Calculated properties

Calculations on Ag₄Zn₃Al₂ in P-1, #2 with r2SCAN yield a width of the energy range where the principal components of Re ε differ in sign of 0.00 eV and an average interband ε₂ between 800 and 2500 nm of 35.
Calculations on Ca₄ZnGa₃ in Pmm2, #25 with r2SCAN yield a width of the energy range where the principal components of Re ε differ in sign of 0.04 eV and an average interband ε₂ between 800 and 2500 nm of 25.
Calculations on LaSnSi in Cmcm, #63 with r2SCAN yield a width of the energy range where the principal components of Re ε differ in sign of 0.00 eV and an average interband ε₂ between 800 and 2500 nm of 26.
With r2SCAN, we obtain for Mg₃IrCu₂ in P-3m1, #164 a width of the energy range where the principal components of Re ε differ in sign of 0.00 eV and an average interband ε₂ between 800 and 2500 nm of 55.
With r2SCAN, we obtain for ScCo₂Al in Pmma, #51 a width of the energy range where the principal components of Re ε differ in sign of 0.00 eV and an average interband ε₂ between 800 and 2500 nm of 44.
Calculations on Sr₂Ir₃ in Cmce, #64 with r2SCAN yield a width of the energy range where the principal components of Re ε differ in sign of 0.38 eV and an average interband ε₂ between 800 and 2500 nm of 26.
With r2SCAN, we obtain for LaRh2Al3 in Cmcm a width of the energy range where the principal components of Re ε differ in sign of 0.00 eV and an average interband ε₂ between 800 and 2500 nm of 40.
Calculations on Y₃ScIr₄ in P4/mmm, #123 with r2SCAN yield a width of the energy range where the principal components of Re ε differ in sign of 0.00 eV and an average interband ε₂ between 800 and 2500 nm of 48.
With r2SCAN, we obtain for Hf2Cu2Be15 in R-3m a width of the energy range where the principal components of Re ε differ in sign of 0.00 eV and an average interband ε₂ between 800 and 2500 nm of 37.
Calculations on Ba₂CaAg₆ in P6/mmm, #191 with r2SCAN yield a width of the energy range where the principal components of Re ε differ in sign of 0.00 eV and an average interband ε₂ between 800 and 2500 nm of 24.
Calculations on CaIr₃Ge₂ in P6/mmm, #191 with r2SCAN yield a width of the energy range where the principal components of Re ε differ in sign of 0.00 eV and an average interband ε₂ between 800 and 2500 nm of 25.
Calculations on Zr₅ZnAs₃ in P6₃/mcm, #193 with r2SCAN yield a width of the energy range where the principal components of Re ε differ in sign of 0.00 eV and an average interband ε₂ between 800 and 2500 nm of 43.
With r2SCAN, we obtain for LaPtGe in P-6m2 a width of the energy range where the principal components of Re ε differ in sign of 0.00 eV and an average interband ε₂ between 800 and 2500 nm of 34.
With r2SCAN, we obtain for Ca₂Rh₃Ir in P6₃/mmc, #194 a width of the energy range where the principal components of Re ε differ in sign of 0.00 eV and an average interband ε₂ between 800 and 2500 nm of 43.
Calculations on MgZrZn₃ in Cmcm, #63 with r2SCAN yield a width of the energy range where the principal components of Re ε differ in sign of 0.00 eV and an average interband ε₂ between 800 and 2500 nm of 43.
Calculations on Ta₁₃W₃ in Amm2, #38 with r2SCAN yield a width of the energy range where the principal components of Re ε differ in sign of 0.00 eV and an average interband ε₂ between 800 and 2500 nm of 17.